crystal & method & average DOS within approximately ±0.2 eV of the Fermi level [states/eV per atom] \\
\hline
A15 PtV3 & PBEsol & 1.424 \\